Calculated properties

Crystal  Case  Theory  Remark  Lowest-energy charge state with the Fermi level at the GaN valence band edge [e]  Most stable defect charge when the Fermi energy is at the bottom of the GaN conduction band [e]
N dangling bond + F, backed by two Si, near the interface of Si3N4 on polar GaN faces  5.4 Å inside the a-Si3N4 layer, measured from interface 1 with the Ga-face (0001) of GaN  r²SCAN  one site in one model; shallow levels aren't counted; a lower structure may be missing; the passivant doesn't stay bonded at the defect; the defect moves or rebonds away from this site  -1  -2